Calculated properties

## bond cleavage in Mo(NH2)Br4* yielding Mo(NH)Br4* and H* on the Mo/N-terminated (001) facet of β-phase Mo2N
harmonic transition-state theory on optB88-vdW//rev-vdW-DF2 results
remark: the same calculation in rev-vdW-DF2 missed its lab check on barriers
log10 of the forward rate constant in s⁻¹ (200 °C): 0.7
log10 of the forward rate constant in s⁻¹ (300 °C): 2.9
log10 of the forward rate constant in s⁻¹ (400 °C): 4.5
log10 of the backward rate constant in s⁻¹ (300 °C, per site at unit coverages): 1.5

## cleavage by aqueous HF of the Nb–N bond in a NbO(OH)2-NHNbO(OH)2 cluster modeling the oxidized surface of niobium nitride, 3 further explicit waters, etchant at 1 mol/L, a path on which the metal first binds the new group
ωB97M-V/SMD//B3LYP-D4 results
remark: this method missed its lab check; the metal has fewer neighbors than in many solids, so may react far more easily than its film; the metal may hold too few waters; ωB97M-V's barriers on metals are below measured ones; forms with a further bridge, which can be much lower, were left out
Gibbs energy barrier at 25 °C (largest rise from the reactants or any minimum reached first): 42.4 kJ/mol
log10 of the Eyring rate per bond in s⁻¹ (25 °C, 1 mol/L of etchant): 5.4

## Si(100)-(2×1):H with one H bonded to each Si of every dimer, band of the antisymmetric deformation of CH3 bonded to C (2 modes per cell) at the reacting site after the step Si-H* + Si(nPr)(OMe)3 → Si-Si(nPr)(OMe)2* + MeOH, 1.2 nm² cell
r2SCAN+rVV10 results
remark: the product may have lower forms
harmonic wavenumber (intensity-weighted mean): 1486 cm-1
harmonic wavenumber with D in place of H: 1065 cm-1

## the gas-phase ion-pair formation e⁻ + Zr(OMe)2 → Zr(OMe)⁺ + OCH3⁻ + e⁻
PBE0-D3(BJ)//ωB97X-D3(BJ) results
remark: not checked against measurements; a ground state's spin is unsure
thermochemical threshold energy at 0 K: 9.28 eV

## reaction iPr-amd* → CH3CH(CH3)NC(CH2)NCH(CH3)CH3* + H* on Si-terminated CoSi2(111), iPr-amd: N,N'-diisopropylacetamidinate
harmonic transition-state theory on RPBE//rev-vdW-DF2 results
log10 of the forward rate constant in s⁻¹ (200 °C): 5.3
log10 of the forward rate constant in s⁻¹ (300 °C): 6.7
log10 of the forward rate constant in s⁻¹ (400 °C): 7.6
log10 of the backward rate constant in s⁻¹ (300 °C, per site at unit coverages): 8.2

## cubic diamond (carbon), substitutional As impurity, net spin 0 μB at charge +1 and 1 μB at charge 0
DFT-HSE06 results
remark: such values missed their lab check
emission width at 0 K (hole capture at charge 0): 0.24 eV

## Ru(0001) surface covered by a quarter monolayer of oxygen on hcp sites in a (2×2) pattern, reaction Ru(EtCp)2 → C14H17Ru* + H* (by C-H scission, on the surface's metal atoms; Ru(EtCp)2 = bis(ethylcyclopentadienyl)ruthenium), 1.01 nm² cell
rev-vdW-DF2//r2SCAN+rVV10 results
remark: r2SCAN+rVV10 missed its lab check on barriers; crowded by its periodic images
activation barrier (from the adsorbed state): 0.38 eV

## disilicon dinitride oxide [Cmc2_1], Si vacancy, net spin 1 μB at charge -1 and 0 μB at charge -2, in a metastable form at charge -2
DFT-HSE06 results
remark: one charge is never the lowest (negative U); such energies were too low in their lab check
vertical emission energy if radiative (electron capture at charge -1): 2.92 eV
vertical photoionization energy (electron release from charge -2): 5.11 eV
vertical emission energy if radiative (hole capture at charge -2): 1.49 eV
vertical photoionization energy (hole release from charge -1): 3.68 eV